DFT results

LAK on r2SCAN geometries run on a-InGaZnO4 obtained at a quenching rate of 3 K ps⁻¹, In atom (bonded to 6 O; 3.81 Å from the defect) at an O vacancy holding two H (charge 0; as two H on metals; the missing O was bonded to 1 In, 1 Ga and 2 Zn; nearest metals Ga at 1.9 Å, Zn at 2.2 Å, In at 2.4 Å, Zn at 2.5 Å and Ga at 3.5 Å) (remark: such values missed their lab check, which had only other elements; a learned potential made the glass) finished: ¹¹⁵In NQCC (C_Q) = -144 MHz